Calculated properties

HfTi2Ni4Sb4 in Ama2 by HSE -> theoretical band-gap energy 0.78 eV
tetragonal NiCoCaGe₂ in I-4m2, -2% biaxial strain in the (001) plane by HSE -> theoretical band-gap energy 0.00 eV
Hf5Ti3Mo6 in Pm by HSE12s -> theoretical band-gap energy 0.00 eV
tetragonal Ni₉Co₂Mn in P4/mmm by HSE -> theoretical band-gap energy 0.00 eV
MAX-phase niobium gallium carbide, +0.5% uniaxial strain along [0001] by r²SCAN+SOC -> theoretical band-gap energy 0.00 eV
triclinic AlGa₂B₂As₅ in P1, Cm order with 42% unlike pairs by LDA -> theoretical band-gap energy 0.42 eV
tetragonal Ru₄ZrMg₂Ge in P4/mmm by HSE -> theoretical band-gap energy 0.00 eV
hexagonal Ga₂SrAs₂ in P6₃/mmc, on the lattice of SrGa2P2 by PBEsol+D3 -> theoretical band-gap energy 0.00 eV
monoclinic Pt₈Co₂Mn in C2/m by GGA-PBEsol -> theoretical band-gap energy 0.00 eV
monoclinic HgV in P2₁/m by WC -> theoretical band-gap energy 0.00 eV
orthorhombic CoRu₃Hf₄ in Pmmm, +1% biaxial strain in the (001) plane by r²SCAN -> theoretical band-gap energy 0.00 eV
tetragonal In₆Co in P4/mmm, +2% uniaxial strain along [100] by HISS -> theoretical band-gap energy 0.00 eV